Compound	System	Theory	Remark	D(0 K) [eV]
anion dissociation (BiH2⁻ → BiH + H⁻, gas phase)	-	ωB97M-V//ωB97X-D3(BJ)	not checked against measurements	2.69
gas-phase dissociation CH2CHO⁺ (rearranged) → HCO⁺ + CH2	parent molecule: vinoxy radical	ωB97M-V//ωB97X-D3(BJ)	not checked against measurements	3.43
anion dissociation (SnH3Br⁻ → SnH2Br + H⁻, gas phase)	-	ωB97M-V//ωB97X-D3(BJ)	not checked against measurements	3.07
gas-phase cleavage of P(SH)2⁺ into P(SH) and SH with charge retention on SH	-	ωB97M-V//ωB97X-D3(BJ)	not checked against measurements; a ground state's spin is unsure	5.90
gas-phase dissociation InHEt2⁻ → InEt2⁻ + H	-	ωB97M-V//ωB97X-D3(BJ)	not checked against measurements	2.10
TiF3(AsH3)⁻ formation by gas-phase elimination of atomic F from TiF4(AsH3)⁻	-	ωB97M-V//ωB97X-D3(BJ)	not checked against measurements	6.33
anion dissociation (GeHI⁻ → GeH + I⁻, gas phase)	-	ωB97M-V//ωB97X-D3(BJ)	not checked against measurements	1.30
the gas-phase dissociation SiCl3(dmp)⁻ → SiCl2(dmp) + Cl⁻	dmp: 3-dimethylaminopropyl	ωB97M-V//ωB97X-D3(BJ)	not checked against measurements	1.30
gas-phase dissociation PMe2(NHMe)⁺ → PMe(NHMe) + CH3⁺	-	ωB97M-V//ωB97X-D3(BJ)	not checked against measurements	5.36
PFBr⁻ formation by gas-phase elimination of atomic Br from PFBr2⁻	-	ωB97M-V//ωB97X-D3(BJ)	not checked against measurements	2.81
the gas-phase dissociation SnMe3(Me-amd)⁻ (rearranged) → SnMe3⁻ + Me-amd	Me-amd: N,N'-dimethylacetamidinato	ωB97M-V//ωB97X-D3(BJ)	not checked against measurements; the ion is at best metastable	1.16
the gas-phase dissociation HfBr(NMe2)3⁺ → Hf(NMe2)3 + Br⁺	-	ωB97M-V//ωB97X-D3(BJ)	not checked against measurements	9.23